First-principles data

crystal & space group & functional & V/N [Å^3/atom] \\
\hline
Ca$_{3}$CdO$_{4}$ & Pm-3m & DFT-PBEsol & 13.3 \\